Calculated properties

Q: What does GGA-PBE give for Ca2GeO4 (P21/c)?
A: The calculated lowest direct bandgap is 4.126 eV.

Task: estimate the revPBE result for Ba3Hf2O9Zr (P4/mmm) (-1.5% [001] uniaxial strain).
Answer: calculated lowest direct bandgap 3.498 eV

Q: What does HSEsol give for Zn3InAlO6 (R3m) (+0.5% biaxial strain in the (0001) plane)?
A: The calculated lowest direct bandgap is 2.979 eV.

Q: What does PBE0@PBE give for MgO2Sn (P4mm) (keeping the CdSnO2 lattice)?
A: The calculated lowest direct bandgap is 3.289 eV.

Task: estimate the GGA-PBE result for alpha-Ga2O3.
Answer: calculated lowest direct bandgap 3.412 eV
In experiments on it, the smallest direct gap is 5.3 eV (α (corundum)).

Q: What does GW (G0W0 from PBE) give for N3NaSi2 (Cmc21) (-2.4% axial strain along [010] at fixed cross-section)?
A: The calculated lowest direct bandgap is 6.357 eV.

Task: estimate the r²SCAN result for Ga2AlB2N5 (Imm2) (-3.6% biaxial strain in the (001) plane).
Answer: calculated lowest direct bandgap 3.600 eV

Task: estimate the GW (G0W0 from PBE) result for Al2S3 (R3).
Answer: calculated lowest direct bandgap 3.535 eV
Experimentally, Al2S3 (P61) has a band gap of 4.1 eV.

Q: What does GW (G0W0 from PBE) give for HfO4Sn (P-4m2)?
A: The calculated lowest direct bandgap is 3.353 eV.

Task: estimate the LAK result for GeHfO6Sr2 (Fm-3m) (at p = 5 GPa).
Answer: calculated lowest direct bandgap 5.723 eV

Task: estimate the PBE0@PBE result for Cd6S3Se2Te (P31m) (-1.5% [1-100] uniaxial strain).
Answer: calculated lowest direct bandgap 1.956 eV

Task: estimate the HSE06@PBE result for AlBN2 (Pmc21) (+3% axial strain along [100] at fixed cross-section).
Answer: calculated lowest direct bandgap 5.770 eV